First-principles data

Q: What does B2GP-PLYP-D3(BJ)//ωB97X-D3(BJ) give for the gas-phase ion-pair dissociation e⁻ + NI2 → NI⁺ + I⁻ + e⁻ (remark: not checked against measurements)?
A: The 0 K thermochemical limit for the reaction is 8.34 eV.

Task: estimate the r²SCAN+rVV10 result for the reaction O-H* + Si(OH)(OtBu)3 → O-Si(OtBu)3* + H2O (Si(OH)(OtBu)3 = tris(tert-butoxy)(hydroxy)silane) on a-SiO2 (4.1 OH/nm²) (1.45 nm² of surface per supercell) (remark: this method missed its lab check on barriers; one patch of a glass that a learned potential made; the slab has a lower form).
Answer: activation barrier from the adsorbed state 1.59 eV and ΔETS (vs. separated reactants) 0.05 eV